Calculated properties

According to PET-MAD-S 1.6+D3(BJ) (machine-learned potential), Ga2SSe2 (Imm2) has a lowest Γ-point phonon frequency excluding acoustic modes (imaginary reported as negative) of 82.78 cm-1. According to DFT-PBEsol, MgCa3N (Pm-3m) has a lowest Γ-point phonon frequency excluding acoustic modes (imaginary reported as negative) of 157.8 cm-1, a λ of 0.226 and an electronic mean free path ℓ at 300 K of 8.101 nm. At the PET-MAD-S 1.6 (machine-learned potential) level, Zr3C2 (P-3m1) ((11-20) biaxial strain, ε = -0.75%) shows a lowest Γ-point phonon frequency excluding acoustic modes (imaginary reported as negative) of 120.1 cm-1. According to DFT-PBEsol, RuCo3Al4 (P4/mmm) has a lowest Γ-point phonon frequency excluding acoustic modes (imaginary reported as negative) of 119.0 cm-1. At the DFT-r2SCAN level, Tl2ZrF6 (P-3m1) (at 5 GPa) shows a lowest Γ-point phonon frequency excluding acoustic modes (imaginary reported as negative) of 54.32 cm-1, an orientationally averaged electronic relative permittivity εr,∞ of 3.150, a direction-averaged n(0) of 1.775 and an optical anisotropy Δn (ne − no) of -0.044. At the PET-OMAD-S (machine-learned potential) level, ZrTi2AgN (P4/mmm) (+2% uniaxial strain along [110], other dimensions held) shows a lowest Γ-point phonon frequency excluding acoustic modes (imaginary reported as negative) of 118.4 cm-1. At the HISS level, Pd3Cd (Pm-3m) shows a lowest Γ-point phonon frequency excluding acoustic modes (imaginary reported as negative) of 128.9 cm-1. According to DFT-HSE06, L12 NiPt3 (applied [110]–[001] shear of +2.25%) has a lowest Γ-point phonon frequency excluding acoustic modes (imaginary reported as negative) of 111.4 cm-1. At the DFT-HSE06 level, HfAgKF6 (P312) shows a lowest Γ-point phonon frequency excluding acoustic modes (imaginary reported as negative) of 25.54 cm-1. At the DFT-HSE06 level, cubic BaSi2 (+1.5% strain along [001], no Poisson relaxation) shows a lowest Γ-point phonon frequency excluding acoustic modes (imaginary reported as negative) of 54.93 cm-1. According to PET-MAD-S 1.6+D3(BJ) (machine-learned potential), BiAgLi2F6 (R3) has a lowest Γ-point phonon frequency excluding acoustic modes (imaginary reported as negative) of 72.70 cm-1. According to vdW-DF-cx, KHBr2 (R-3m) has a lowest Γ-point phonon frequency excluding acoustic modes (imaginary reported as negative) of 55.22 cm-1. According to HISS, GeSb3 (R-3m) has a lowest Γ-point phonon frequency excluding acoustic modes (imaginary reported as negative) of 51.07 cm-1. At the DFT-PBEsol level, Ag2CdGeS3Se (Cm) shows a lowest Γ-point phonon frequency excluding acoustic modes (imaginary reported as negative) of 31.37 cm-1. According to PET-MAD-S 1.6 (machine-learned potential), ordered ZrHfSi0.25Ge0.75 (I4mm) has a lowest Γ-point phonon frequency excluding acoustic modes (imaginary reported as negative) of 60.36 cm-1. At the PET-OMat-S (machine-learned potential) level, Ni7Co (Fm-3m) (at the lattice parameters of CoIr7) shows a lowest Γ-point phonon frequency excluding acoustic modes (imaginary reported as negative) of 72.75 cm-1.